Formula & Symmetry & Case & Functional & Computed bandgap [eV] \\
\hline
RhB & Fm-3m & - & r2SCAN & 0.0 \\
Li2ZnGe2Si2 & No. 82 & - & HSE06 & 0.4 \\
RbTlO2 & No. 166 & - & DD-r2SCANH with spin-orbit coupling & 2.8 \\
PbMg2F6 & No. 123 & - & HSE06 & 6.7 \\
Cs2CaSc2S5 & No. 160 & - & HSE06 & 1.8 \\
Y2MoO6 & No. 12 & - & r2SCAN & 1.9 \\
MgPt & No. 123 & spin-unpolarized & r2SCAN & 0.0 \\
LiCuO & Cmme & - & r2SCAN & 1.5 \\
Ti4VSi3 & No. 140 & - & r2SCAN & 0.0 \\
SbB3O6 & C2 & - & HSE06 & 5.2 \\
NeBe3AlF9 & No. 155 & - & HSE06 & 10.4 \\
CsC2N3 (cesium dicyanamide) & No. 1 & - & HSE06 & 3.4 \\